First-principles data

r2SCAN+D3(BJ) run on Sn2S3Se [Cm] finished: mean spacing of the layers = 6.040 Å
r2SCAN run on hexagonal MoRu [#187], Mo_Ru⁰, biaxially strained by +1.2% in the (0001) plane, cell of 36 atoms finished: density of states within about 0.4 eV of the Fermi level = 0.948 states/eV per atom
PBE run on trigonal Co2Ag [#164], Au_Co, x_Au = 25% finished: lattice constant a = 2.749 Å, lattice constant c = 6.704 Å, mean distance from the doped site to its 12 nearest neighbours = 2.811 Å, change in volume per atom = 9.630 %
LDA run on rhombohedral ScInN2(11-20) [#166], t_film = 14.8 Å finished: calculated smallest direct gap = 0.565 eV
r2SCAN+D3(BJ) run on orthorhombic MgCd2ZnTe4 [#38] finished: calculated widest gap near the Fermi level = 1.491 eV, calculated gap between filled and empty levels = 1.491 eV
SevenNet-l3i5 (machine-learned potential) run on tetragonal ZrNbO4 [#115], N_O (next to 2 Nb), sublattice concentration 1/16 finished: substitution energy = 2.37 eV
PBEsol run on tetragonal SiGe [#119], In_Si (next to 2 Ge and 2 Si), sublattice concentration 1/15 finished: substitution energy = 0.92 eV
PBE run on sylvite (potassium chloride), V_K⁰, supercell of 32 atoms finished: largest spin moment on one atom = 0.083 μB
PBE run on hexagonal dihafnium sulfide (Hf2S) [#194], (10-10) face, t_film = 8.8 Å finished: work function = 3.91 eV
r2SCAN run on orthorhombic Ru2PtNi(110) [#47], t_film = 4.3 Å finished: density of states within about 0.2 eV of the Fermi level = 1.498 states/eV per atom
r2SCAN run on Hf8C3N5 [P-1], neutral Hf vacancy (site 2 of 4), 32-atom cell finished: mean outward shift of the defect site's first shell of neighbours = 0.125 Å, largest shift of a host atom = 0.157 Å
PBE+D3 run on wurtzite GaN [P63mc], (10-10) surface, 8.4 Å film finished: ionization energy = 5.53 eV; vs experiment: GaN (P63mc): ionisation energy = 7.5 eV (p-type; sum of electron affinity and band gap)
PBEsol run on rhombohedral TiTaCN(11-20) [#160], t_film = 7.7 Å finished: surface energy = 3.30 J/m2
PBEsol run on orthorhombic PtNiSi2(010) [#26], t_film = 11.7 Å finished: density of states at the Fermi level = 0.571 states/eV per atom
PBE run on monoclinic HfZrSiGeO8 [#3] finished: mean electron effective mass = 0.68 m_e
PBE run on trigonal Sn2GeSe6 [#162], free-standing 2D crystal, N = 2 layers finished: hole mass (harmonic mean over directions) = 0.314 m_e
r2SCAN run on tetragonal Sr2SeS(110) [#123], t_film = 12.4 Å finished: mean distance to the nearest neighbour = 3.029 Å, distance between the film's outermost nuclei = 9.455 Å, shortest distance between two atoms = 2.960 Å
r2SCAN run on trigonal lead bromide (PbBr2) [#164], free-standing 2D crystal, N = 3 layers finished: electron affinity = 4.18 eV
r2SCAN+rVV10 run on orthorhombic NbPS [#71] finished: density of states within about 0.2 eV of the Fermi level = 0.591 states/eV per atom
LDA run on rhombohedral Cd5STe4(11-20) [#160], t_film = 6.7 Å finished: ionization energy = 5.50 eV
PBE+D3(BJ) run on monoclinic HfTaSe3Te [#6], Te_Se⁰ (site 4 of 6), 24-atom supercell, elemental reference states finished: formation energy = 0.84 eV
PBEsol run on orthorhombic NiCuAl(100) [#44], t_film = 6.9 Å finished: density of states within about 0.2 eV of the Fermi level = 0.579 states/eV per atom
PET-OMat-S (machine-learned potential) run on RuCoPd2Si8 [R-3m] finished: volume = 15.0 Å³/atom
PET-OMat-S (machine-learned potential) run on trigonal HfZr2CN2(10-10) [#164], t_film = 5.6 Å finished: surface energy = 2.52 J/m2